DFT results

Q: What does r2SCAN+U give for Mn3O5F in P-1, #2?
A: The Drude plasma energy ħΩ_p is 1.52 eV, the vF,rms is 2.59 ×10⁵ m/s, the ρ0 × λ is 58.8 ×10⁻¹⁶ Ω m², the ħω_p,min is 1.20 eV, the largest principal value of ωp is 1.74 eV and the figure of merit ρλ along the optimal transport axis is 43.1 ×10⁻¹⁶ Ω m².

Q: What does DFT (r2SCAN) give for Sr2Ca6Ir in Fm-3m?
A: The Drude plasma energy ħΩ_p is 2.56 eV, the vF,rms is 3.48 ×10⁵ m/s and the ρ0 × λ is 28.8 ×10⁻¹⁶ Ω m².

Q: What does DFT (r2SCAN) give for Sc2NbCo5Si2 in P4/mbm, #127?
A: The Drude plasma energy ħΩ_p is 2.55 eV, the vF,rms is 3.15 ×10⁵ m/s, the ρ0 × λ is 25.6 ×10⁻¹⁶ Ω m², the ħω_p,min is 1.71 eV, the largest principal value of ωp is 3.71 eV and the figure of merit ρλ along the optimal transport axis is 13.3 ×10⁻¹⁶ Ω m².

Task: estimate the DFT (r2SCAN) result for Sc4AuGaC2 in P-6m2.
Answer: Drude plasma energy ħΩ_p 3.01 eV, vF,rms 3.24 ×10⁵ m/s, ρ0 × λ 22.9 ×10⁻¹⁶ Ω m², ħω_p,min 0.99 eV, largest principal value of ωp 3.62 eV and figure of merit ρλ along the optimal transport axis 16.7 ×10⁻¹⁶ Ω m²

Q: What does DFT (r2SCAN) give for Tb3Cu4Sn4 in Immm?
A: The Drude plasma energy ħΩ_p is 3.16 eV, the vF,rms is 6.47 ×10⁵ m/s, the ρ0 × λ is 33.7 ×10⁻¹⁶ Ω m², the ħω_p,min is 2.49 eV, the largest principal value of ωp is 3.82 eV and the figure of merit ρλ along the optimal transport axis is 24.3 ×10⁻¹⁶ Ω m².

Task: estimate the DFT (r2SCAN) result for Mg3Rh2Ga4 in C2/m, #12.
Answer: Drude plasma energy ħΩ_p 5.80 eV, vF,rms 7.83 ×10⁵ m/s, ρ0 × λ 12.0 ×10⁻¹⁶ Ω m², ħω_p,min 4.54 eV, largest principal value of ωp 6.65 eV and figure of merit ρλ along the optimal transport axis 9.19 ×10⁻¹⁶ Ω m²

Task: estimate the DFT (r2SCAN) result for Ir3Te4Se2 in C2/m, #12.
Answer: Drude plasma energy ħΩ_p 2.01 eV, vF,rms 4.22 ×10⁵ m/s, ρ0 × λ 54.8 ×10⁻¹⁶ Ω m², ħω_p,min 1.45 eV, largest principal value of ωp 2.30 eV and figure of merit ρλ along the optimal transport axis 43.8 ×10⁻¹⁶ Ω m²

Task: estimate the r2SCAN+U result for Ni2Fe3Sn(PO4)6 in R3.
Answer: Drude plasma energy ħΩ_p 0.78 eV, vF,rms 0.99 ×10⁵ m/s, ρ0 × λ 85.3 ×10⁻¹⁶ Ω m², ħω_p,min 0.51 eV, largest principal value of ωp 0.89 eV and figure of merit ρλ along the optimal transport axis 69.9 ×10⁻¹⁶ Ω m²

Q: What does DFT (r2SCAN) give for Fe2Ir3Zn in P4/mmm, #123?
A: The Drude plasma energy ħΩ_p is 5.18 eV, the vF,rms is 6.30 ×10⁵ m/s, the ρ0 × λ is 14.4 ×10⁻¹⁶ Ω m², the ħω_p,min is 4.24 eV, the largest principal value of ωp is 5.59 eV and the figure of merit ρλ along the optimal transport axis is 12.2 ×10⁻¹⁶ Ω m².

Task: estimate the DFT (r2SCAN) result for La3Rh2Si4 in C2/m, #12.
Answer: Drude plasma energy ħΩ_p 3.05 eV, vF,rms 3.53 ×10⁵ m/s, ρ0 × λ 20.3 ×10⁻¹⁶ Ω m², ħω_p,min 2.13 eV, largest principal value of ωp 4.16 eV and figure of merit ρλ along the optimal transport axis 12.0 ×10⁻¹⁶ Ω m²

Q: What does DFT (r2SCAN) give for CrRh4CuAl2 in P4/mmm, #123?
A: The Drude plasma energy ħΩ_p is 3.06 eV, the vF,rms is 3.71 ×10⁵ m/s, the ρ0 × λ is 21.1 ×10⁻¹⁶ Ω m², the ħω_p,min is 3.04 eV, the largest principal value of ωp is 3.09 eV and the figure of merit ρλ along the optimal transport axis is 19.5 ×10⁻¹⁶ Ω m².

Q: What does r2SCAN+rVV10 give for BaAg2Sb2 in P4/nmm, #129?
A: The Drude plasma energy ħΩ_p is 4.20 eV, the vF,rms is 7.37 ×10⁵ m/s, the ρ0 × λ is 22.2 ×10⁻¹⁶ Ω m², the ħω_p,min is 2.06 eV, the largest principal value of ωp is 4.93 eV and the figure of merit ρλ along the optimal transport axis is 16.7 ×10⁻¹⁶ Ω m².

Q: What does DFT (r2SCAN) give for VMo2Mn5B2 in P4/mbm, #127?
A: The Drude plasma energy ħΩ_p is 2.64 eV, the vF,rms is 2.10 ×10⁵ m/s, the ρ0 × λ is 16.8 ×10⁻¹⁶ Ω m², the ħω_p,min is 2.20 eV, the largest principal value of ωp is 3.35 eV and the figure of merit ρλ along the optimal transport axis is 10.8 ×10⁻¹⁶ Ω m².

Task: estimate the r2SCAN+rVV10 result for Ba3Bi2F in Cmcm, #63.
Answer: Drude plasma energy ħΩ_p 2.39 eV, vF,rms 5.43 ×10⁵ m/s, ρ0 × λ 53.2 ×10⁻¹⁶ Ω m², ħω_p,min 0.12 eV, largest principal value of ωp 3.28 eV and figure of merit ρλ along the optimal transport axis 34.1 ×10⁻¹⁶ Ω m²

Task: estimate the DFT (r2SCAN) result for Sr2Pt4GeSb3 in P-4m2, #115.
Answer: Drude plasma energy ħΩ_p 4.43 eV, vF,rms 5.92 ×10⁵ m/s, ρ0 × λ 16.1 ×10⁻¹⁶ Ω m², ħω_p,min 3.12 eV, largest principal value of ωp 4.96 eV and figure of merit ρλ along the optimal transport axis 13.0 ×10⁻¹⁶ Ω m²

Q: What does r2SCAN+rVV10 give for LaBi5 in Cmmm, #65?
A: The Drude plasma energy ħΩ_p is 5.27 eV, the vF,rms is 8.11 ×10⁵ m/s, the ρ0 × λ is 15.5 ×10⁻¹⁶ Ω m², the ħω_p,min is 4.74 eV, the largest principal value of ωp is 5.68 eV and the figure of merit ρλ along the optimal transport axis is 14.0 ×10⁻¹⁶ Ω m².

Task: estimate the DFT (r2SCAN) result for NbV4Mn5 in P4/mmm, #123.
Answer: Drude plasma energy ħΩ_p 2.46 eV, vF,rms 2.45 ×10⁵ m/s, ρ0 × λ 25.4 ×10⁻¹⁶ Ω m², ħω_p,min 0.58 eV, largest principal value of ωp 2.98 eV and figure of merit ρλ along the optimal transport axis 17.4 ×10⁻¹⁶ Ω m²

Task: estimate the DFT (r2SCAN) result for Ca3LaIr8 in P3m1, #156.
Answer: Drude plasma energy ħΩ_p 3.69 eV, vF,rms 4.02 ×10⁵ m/s, ρ0 × λ 15.1 ×10⁻¹⁶ Ω m², ħω_p,min 3.50 eV, largest principal value of ωp 4.04 eV and figure of merit ρλ along the optimal transport axis 13.4 ×10⁻¹⁶ Ω m²

Task: estimate the DFT (r2SCAN) result for SrLaY2Ru in P4/mmm, #123.
Answer: Drude plasma energy ħΩ_p 2.52 eV, vF,rms 3.53 ×10⁵ m/s, ρ0 × λ 29.3 ×10⁻¹⁶ Ω m², ħω_p,min 2.27 eV, largest principal value of ωp 2.95 eV and figure of merit ρλ along the optimal transport axis 21.1 ×10⁻¹⁶ Ω m²

Q: What does DFT (r2SCAN) give for V3Ni4P4 in Pm?
A: The Drude plasma energy ħΩ_p is 1.23 eV, the vF,rms is 1.48 ×10⁵ m/s, the ρ0 × λ is 53.2 ×10⁻¹⁶ Ω m², the ħω_p,min is 1.01 eV, the largest principal value of ωp is 1.37 eV and the figure of merit ρλ along the optimal transport axis is 44.5 ×10⁻¹⁶ Ω m².

Task: estimate the DFT (r2SCAN) result for Zr6PdAl in I4/mmm, #139.
Answer: Drude plasma energy ħΩ_p 3.09 eV, vF,rms 2.96 ×10⁵ m/s, ρ0 × λ 16.9 ×10⁻¹⁶ Ω m², ħω_p,min 2.47 eV, largest principal value of ωp 3.36 eV and figure of merit ρλ along the optimal transport axis 14.4 ×10⁻¹⁶ Ω m²

Task: estimate the DFT (r2SCAN) result for FeNi2Pt3 in Cmmm.
Answer: Drude plasma energy ħΩ_p 5.68 eV, vF,rms 4.80 ×10⁵ m/s, ρ0 × λ 9.82 ×10⁻¹⁶ Ω m², ħω_p,min 5.22 eV, largest principal value of ωp 5.97 eV and figure of merit ρλ along the optimal transport axis 8.68 ×10⁻¹⁶ Ω m²

Task: estimate the DFT (r2SCAN) result for Ni7SnAs2 in I4/mmm, #139.
Answer: Drude plasma energy ħΩ_p 3.78 eV, vF,rms 3.74 ×10⁵ m/s, ρ0 × λ 14.1 ×10⁻¹⁶ Ω m², ħω_p,min 2.74 eV, largest principal value of ωp 4.20 eV and figure of merit ρλ along the optimal transport axis 11.3 ×10⁻¹⁶ Ω m²

Q: What does DFT (r2SCAN) give for Ti6In2C in Fm-3m, #225?
A: The Drude plasma energy ħΩ_p is 2.26 eV, the vF,rms is 1.96 ×10⁵ m/s, the ρ0 × λ is 21.4 ×10⁻¹⁶ Ω m² and the charge-current spin polarization Pj is -14 %.

Q: What does r2SCAN+rVV10 give for Sr2Ca3Sb3 in P6_3/mcm, #193?
A: The Drude plasma energy ħΩ_p is 0.85 eV, the vF,rms is 2.62 ×10⁵ m/s, the ρ0 × λ is 192 ×10⁻¹⁶ Ω m², the ħω_p,min is 0.54 eV, the largest principal value of ωp is 1.26 eV and the figure of merit ρλ along the optimal transport axis is 89.2 ×10⁻¹⁶ Ω m².

Q: What does DFT (r2SCAN) give for CoNi5As in P4/mmm, #123?
A: The Drude plasma energy ħΩ_p is 2.76 eV, the vF,rms is 2.48 ×10⁵ m/s, the ρ0 × λ is 17.8 ×10⁻¹⁶ Ω m², the ħω_p,min is 2.12 eV, the largest principal value of ωp is 3.03 eV and the figure of merit ρλ along the optimal transport axis is 14.5 ×10⁻¹⁶ Ω m².

Q: What does DFT (r2SCAN) give for NiSnS in P2_13, #198?
A: The Drude plasma energy ħΩ_p is 0.50 eV, the vF,rms is 1.48 ×10⁵ m/s and the ρ0 × λ is 339 ×10⁻¹⁶ Ω m².

Task: estimate the DFT (r2SCAN) result for Ba3In2OsO9 in Immm.
Answer: Drude plasma energy ħΩ_p 0.67 eV, vF,rms 0.87 ×10⁵ m/s, ρ0 × λ 103 ×10⁻¹⁶ Ω m², ħω_p,min 0.28 eV, largest principal value of ωp 0.81 eV and figure of merit ρλ along the optimal transport axis 70.1 ×10⁻¹⁶ Ω m²

Q: What does DFT (r2SCAN) give for ordered BaGa2Sn0.5Ge1.5 in P-4m2, #115?
A: The Drude plasma energy ħΩ_p is 5.44 eV, the vF,rms is 9.13 ×10⁵ m/s, the ρ0 × λ is 17.0 ×10⁻¹⁶ Ω m², the ħω_p,min is 1.48 eV, the largest principal value of ωp is 6.58 eV and the figure of merit ρλ along the optimal transport axis is 11.9 ×10⁻¹⁶ Ω m².

Task: estimate the DFT (r2SCAN) result for PuAuAs2 in P4/nmm, #129.
Answer: Drude plasma energy ħΩ_p 3.51 eV, vF,rms 6.50 ×10⁵ m/s, ρ0 × λ 34.9 ×10⁻¹⁶ Ω m², ħω_p,min 0.25 eV, largest principal value of ωp 4.29 eV and figure of merit ρλ along the optimal transport axis 23.3 ×10⁻¹⁶ Ω m²

Task: estimate the DFT (r2SCAN) result for La7Ga3N2 in Cmmm, #65.
Answer: Drude plasma energy ħΩ_p 2.52 eV, vF,rms 2.93 ×10⁵ m/s, ρ0 × λ 25.5 ×10⁻¹⁶ Ω m², ħω_p,min 2.48 eV, largest principal value of ωp 2.58 eV and figure of merit ρλ along the optimal transport axis 23.9 ×10⁻¹⁶ Ω m²

Task: estimate the DFT (r2SCAN) result for Y6Pt5Ag in Immm, #71.
Answer: Drude plasma energy ħΩ_p 5.29 eV, vF,rms 6.37 ×10⁵ m/s, ρ0 × λ 11.8 ×10⁻¹⁶ Ω m², ħω_p,min 4.87 eV, largest principal value of ωp 5.60 eV and figure of merit ρλ along the optimal transport axis 10.7 ×10⁻¹⁶ Ω m²